Calculated properties

USiB (Imma, orthorhombic), nonmagnetic calculation by DFT-r2SCAN → density 11.20 g/cm³, E_coh 5.72 eV/atom, DOS at the Fermi level 1.273 per eV per atom
Mo2Mn4ZnAl (R-3m) by DFT-r2SCAN → density 7.23 g/cm³, E_coh 3.71 eV/atom, DOS at the Fermi level 0.44 per eV per atom